DFT results

Calculations on Hf$_{2}$Pd$_{3}$Ag intermetallic [P4mm, no. 99] (+0.5% strain applied along the [001] axis) with DFT (r2SCAN) yield an a of 3.440 angstrom, a cell parameter along the c axis of 8.739 angstrom, a D$_{calc}$ of 12.59 g cm⁻³, a mean nearest-neighbor separation of 2.791 angstrom, a minimum first-shell distance around Hf of 2.743 angstrom and a largest Hf–ligand distance in the first coordination shell of 3.068 angstrom.
With hybrid DFT (HSE06), we obtain for AgSnGaF6 [P312] (at 5 GPa) a calculated minimum direct band gap of 4.383 eV.